First-principles data

DFT-PBEsol predicts that Si at the Σ5(001) twist GB in fcc Rh (GB solute coverage = 1.38 atoms nm⁻²) (remark: the same calculation in r2SCAN missed its lab check) has a segregation energy at the most favorable segregation site, referenced to the lowest-energy bulk Rh site (negative means segregation is favorable) of -0.57 eV.